With HSE06 on r²SCAN geometries, we obtain for an O atom (bonded to 3 In; 3.00 Å from the defect) at an O vacancy holding one H (charge -1; as H on metal; the missing O was bonded to 2 In and 1 Zn; nearest metals In at 1.6 Å, In at 2.1 Å, In at 2.2 Å, Zn at 2.6 Å and Zn at 3.1 Å) in a-In–Ga–Zn–O with cation ratio In:Ga:Zn = 3:1:1 (remark: such values missed their lab check; a learned potential made the glass; it may ionize in a larger cell; metals trap two of the electrons, and in HSE06 such forms are almost never as stable as charge +1) a C_Q(¹⁷O) of -3.83 MHz. With LAK on r²SCAN geometries, we obtain for an O atom (bonded to 2 In and 2 Zn; 3.63 Å from the defect) at an O vacancy (charge 0; the missing O was bonded to 2 In and 2 Zn; nearest metals In at 1.3 Å, In at 1.8 Å, Zn at 2.3 Å, Zn at 2.7 Å and Ga at 3.5 Å) in a-In–Ga–Zn–O with cation ratio In:Ga:Zn = 2:1:1 (remark: such values missed their lab check; a learned potential made the glass; includes a lasting rearrangement of the glass) a C_Q(¹⁷O) of -1.74 MHz.